Simulation summary

With PBEsol+D3(BJ), we obtain for TiSe [P63/mmc] (+1% uniaxial strain along [0001]) a density of states within about 0.2 eV of the Fermi level of 0.475 states/eV per atom, a mean Fermi velocity of 2.566 10⁵ m/s, an energy relative to the unstrained cell of 1.117 meV/atom and a uniaxial stress, positive in tension of 2.269 GPa.

With revTPSS, we obtain for tetragonal PtCu3 [I4/mmm] a density of states within about 0.2 eV of the Fermi level of 0.331 states/eV per atom and a mean Fermi velocity of 7.379 10⁵ m/s.

Calculations on TiNbO4 [I-4m2] (+2% uniaxial strain along [001]) with AM05 yield a density of states within about 0.2 eV of the Fermi level of 0.668 states/eV per atom, a spin polarisation near the Fermi level of 60.57 %, a largest spin moment on one atom of 0.427 μB, an energy relative to the unstrained cell of 0.854 meV/atom and a uniaxial stress, positive in tension of 1.327 GPa.

Calculations on orthorhombic PtTeSe [Pmn21] with PBEsol yield a density of states within about 0.2 eV of the Fermi level of 0.590 states/eV per atom, a Drude plasma energy (mean over directions) of 3.102 eV and a resistivity times mean free path, ρλ (mean over directions) of 20.02 10⁻¹⁶ Ω m².

Calculations on orthorhombic TiLaC [Pmmn] (at the lattice parameters of LaScC) with HSE12s yield a density of states within about 0.2 eV of the Fermi level of 0.901 states/eV per atom.

With LDA, we obtain for HfRh4Zn2Al [P4/mmm] a density of states within about 0.2 eV of the Fermi level of 0.211 states/eV per atom.

With r2SCAN, we obtain for BaCaZn2In2 [P-3m1] a density of states within about 0.2 eV of the Fermi level of 0.381 states/eV per atom.

With HSE06, we obtain for rhombohedral TiScP2 [R-3m] (under 5 GPa) a density of states within about 0.2 eV of the Fermi level of 0.402 states/eV per atom and a mean Fermi velocity of 5.642 10⁵ m/s.

Calculations on tetragonal PtRh2Ir [I-4m2] with MS0 yield a density of states within about 0.2 eV of the Fermi level of 1.146 states/eV per atom and a mean Fermi velocity of 4.542 10⁵ m/s.

With PBEsol, we obtain for NiCuTe [F-43m] a density of states within about 0.2 eV of the Fermi level of 0.505 states/eV per atom, a mean Fermi velocity of 6.089 10⁵ m/s, a shear modulus (Hill average) of 22.66 GPa, a Young's modulus (Hill average) of 63.95 GPa, an elastic constant C11 of 141.2 GPa and an elastic constant C12 of 108.7 GPa.

With OFR2, we obtain for monoclinic AlZnNi3Ca [P2/m] a density of states within about 0.2 eV of the Fermi level of 0.555 states/eV per atom.

With r2SCAN+SOC, we obtain for cubic SnPtPdSc [F-43m] a density of states within about 0.2 eV of the Fermi level of 0.437 states/eV per atom and a mean Fermi velocity of 5.702 10⁵ m/s.